Calculated properties

Sn2GeSiO8 (C2) was studied in SevenNet-0 (machine-learned potential), where its bulk modulus equals 10 GPa. Within r2SCAN+rVV10, a sheet of r-BN (R3m) (1 layer) is found to have an electron effective mass of 0.94 m_e. BiSbSTe$_{2}$ (R3m) was studied in PBE+D3(BJ) (remark: without LO-TO splitting), where its highest zone-center phonon equals 203 cm-1. Within PET-OMat-S (machine-learned potential), PdNiGeSi (Pmc21) is found to have a formation energy of -0.41 eV/atom. An In dopant on a Zn site in Mg$_{2}$ZnO$_{3}$ (P$\bar{3}$m1) (1/9 substitution) was studied in r²SCAN, where its lattice constant a equals 3.012 Å, its lattice constant c equals 7.381 Å, its mean distance from the doped site to its 6 nearest neighbours equals 2.191 Å and its change in volume per atom equals 2.461 %. Within r²SCAN, La$_{2}$YAlO$_{6}$ (P2$_{1}$) is found to have a hole mass (harmonic mean over directions) of 1.854 m_e and an energy of mixing from La3AlO6 and Y3AlO6 in the Cmc21 structure of 4.493 meV/atom. Within GGA-PBEsol, ZrWTe$_{8}$ (P422) is found to have a lattice constant a of 6.479 Å, a lattice constant c of 6.890 Å, a density of 7.439 g/cm³, a mean distance to the nearest neighbour of 2.844 Å and a mean distance from W to its 8 nearest neighbours of 2.833 Å. Within GGA-PBEsol, a neutral Cs monovacancy in α-CsCl (Pm$\bar{3}$m) (32-atom simulation cell) (remark: doubtful: the moment doesn't fit the electron count, so bands are partly filled on this k-mesh) is found to have a calculated widest gap near the Fermi level of 5.314 eV and a calculated gap between filled and empty levels of 0.000 eV. In experiments on undoped CsCl (Pm-3m), the band gap is 8.2 eV. A nanosheet of CuSnO$_{2}$ (P4mm) (3L) was studied in LDA+U (remark: doubtful), where its work function equals 5.49 eV. Within GGA-PBE, PtPdSe$_{2}$S$_{2}$(001) (P2$_{1}$/c) (slab thickness = 11.3 Å) (remark: doubtful: it includes the strain energy of another functional's geometry) is found to have a surface energy of 0.51 J/m2. An I dopant on a Se site (site 1 of 2) in Ga$_{2}$SeS (P3m1) (1/8 substitution) was studied in PBE+D3(BJ) (remark: doubtful: the moment doesn't fit the electron count, so bands are partly filled on this k-mesh), where its net spin moment of the cell equals 0.775 μB and its largest spin moment on one atom equals 0.043 μB. Within SevenNet-0 (machine-learned potential), Cl substituting for S (site 2 of 2) in Zn3SSeTe (P3m1) (1 in 6) is found to have a substitution energy of -0.05 eV. Within r²SCAN, Ta$_{2}$NbAsC$_{2}$ (Pm) is found to have a density of states within about 0.4 eV of the Fermi level of 0.517 states/eV per atom. Ga substituting for Si (next to 1 Si) in Ba5Si3 (P4/ncc) (1 in 12) was studied in vdW-DF-C09, where its density of states within about 0.4 eV of the Fermi level equals 0.635 states/eV per atom. LaY$_{3}$Al$_{4}$O$_{12}$ (Im$\bar{3}$m) was studied in GGA-PBEsol, where its formation energy equals -3.34 eV/atom. Within GGA-PBEsol, a neutral S vacancy in tetragonal GeS2 (I-42d) (30-atom cell, Ge-rich) is found to have a formation energy of 0.80 eV.